Simulation summary

Task: estimate the r²SCAN result for Ag2Zn(CO3)2 (#148).
Answer: rms displacement of Ag along c at 298 K 0.144 Å, rms displacement of Ag perpendicular to c at 298 K 0.123 Å, rms displacement of Zn along c at 298 K 0.116 Å, rms displacement of Zn perpendicular to c at 298 K 0.100 Å, rms displacement of C along c at 298 K 0.122 Å and rms displacement of C perpendicular to c at 298 K 0.098 Å

Q: What does r²SCAN give for Y2S3 (#62) (temperature: 600 K)?
A: The 50% thermal conductivity accumulation frequency is 65 cm-1 and the 90% thermal conductivity accumulation frequency is 156 cm-1.

Q: What does r²SCAN give for rhombohedral Ca3SiO5 (#160) (temperature: 300 K)?
A: The 50% thermal conductivity accumulation frequency is 86 cm-1 and the 90% thermal conductivity accumulation frequency is 161 cm-1.

Q: What does r²SCAN+U and HSE06 give for MgMo2O5 (Cmcm)?
A: The static dielectric constant ε0 is 12.5.

Task: estimate the r²SCAN result for SrPdZn (Pnma).
Answer: ρ(300 K) 16.0 uOhm cm

Task: estimate the r²SCAN result for LaAgO2 (#166).
Answer: highest longitudinal-optic (LO) polar mode frequency 614 cm-1

Task: estimate the r²SCAN result for lithium sodalite (Li4Al3Si3O12Cl).
Answer: one-dimensional rms displacement of Li atoms at 0 K 0.089 Å, one-dimensional rms displacement of Al atoms at 0 K 0.045 Å, one-dimensional rms displacement of Si atoms at 0 K 0.042 Å, one-dimensional rms displacement of O atoms at 0 K 0.056 Å and one-dimensional rms displacement of Cl atoms at 0 K 0.067 Å

Q: What does HSE06+SOC give for CuSnIrS4 (#74)?
A: The σ/τ at zero doping and T = 900 K is 0.00058 ×10¹⁸ per Ω m s.